DFT results

Task: estimate the DFT (PBEsol) result for In5Al3P8 in R3m, rhombohedral (remark: without LO-TO splitting).
Answer: highest-frequency Γ mode without LO–TO splitting 452 1/cm

Task: estimate the r2SCAN meta-GGA result for half-Heusler HfPdSn (remark: without LO-TO splitting).
Answer: highest-frequency Γ mode without LO–TO splitting 191 1/cm

Task: estimate the r2SCAN meta-GGA result for Pd3AgCu2 in P-3m1, trigonal (remark: without LO-TO splitting).
Answer: highest-frequency Γ mode without LO–TO splitting 245 1/cm

Task: estimate the DFT (PBEsol) result for Ta5Rh2 in I4/mmm, tetragonal (remark: without LO-TO splitting).
Answer: highest-frequency Γ mode without LO–TO splitting 195 1/cm

Task: estimate the DFT (PBEsol) result for Ga4P2AsSb in P3m1 (-1% uniaxial strain along [1-100]) (remark: without LO-TO splitting).
Answer: highest-frequency Γ mode without LO–TO splitting 360 1/cm

Task: estimate the HSEsol result for Cs2KCuF6 in Fm-3m, cubic (remark: without LO-TO splitting).
Answer: highest-frequency Γ mode without LO–TO splitting 515 1/cm

Q: What does r2SCAN meta-GGA give for LuZnPO in R-3m, rhombohedral (uniaxially strained by -2.4% along [1-100]) (remark: without LO-TO splitting)?
A: The highest-frequency Γ mode without LO–TO splitting is 490 1/cm.

Q: What does DFT (PBEsol) give for Li4Cl3Br in Pm-3m, cubic (remark: without LO-TO splitting)?
A: The highest-frequency Γ mode without LO–TO splitting is 303 1/cm.

Task: estimate the CHGNet 0.3.0 (machine-learned potential) result for Sr2PdCu in R3m, rhombohedral (remark: without LO-TO splitting).
Answer: highest-frequency Γ mode without LO–TO splitting 139 1/cm

Task: estimate the HSE06 hybrid DFT result for MgAs2O6 in C2/m, monoclinic (remark: without LO-TO splitting).
Answer: highest-frequency Γ mode without LO–TO splitting 991 1/cm

Task: estimate the HSE06 hybrid DFT result for Mg2NiCu3 in R-3m, rhombohedral (remark: without LO-TO splitting).
Answer: highest-frequency Γ mode without LO–TO splitting 305 1/cm

Task: estimate the HISS result for Co2Ga3 in P-3m1, trigonal (remark: without LO-TO splitting).
Answer: highest-frequency Γ mode without LO–TO splitting 293 1/cm

Task: estimate the DFT (PBEsol) result for Zn2GaPN4 in I-4, tetragonal (under biaxial strain of +2% in the (001) plane) (remark: without LO-TO splitting).
Answer: highest-frequency Γ mode without LO–TO splitting 851 1/cm

Q: What does BLYP+D3(BJ) give for CaBi2O6 in P-31m, trigonal (under biaxial strain of -0.5% in the (0001) plane) (remark: doubtful: it relaxed to a cell whose proportions differ from the given one's by over 8%; without LO-TO splitting)?
A: The highest-frequency Γ mode without LO–TO splitting is 535 1/cm.

Task: estimate the SevenNet-l3i5 (machine-learned potential) result for Ca2HfSe4 in I4/mmm (remark: without LO-TO splitting).
Answer: highest-frequency Γ mode without LO–TO splitting 237 1/cm

Q: What does r2SCAN+D3(BJ) give for Hf2NbSe2Te4 in P3m1, trigonal (remark: without LO-TO splitting)?
A: The highest-frequency Γ mode without LO–TO splitting is 251 1/cm.